CF2 adsorbed on GaN(0001), with three F for every four top Ga atoms, coverage 0.95 per nm², intact
functional: r²SCAN+rVV10
remark: the slab has an unscreened polarization field; a bond of the surface opens
shortest bond from adsorbate F to surface Ga: 2.04 Å
shortest bond from adsorbate C to surface Ga: 1.94 Å
shortest bond from adsorbate C to surface N: 1.38 Å
largest change in C-F bond length on adsorption: 0.200 Å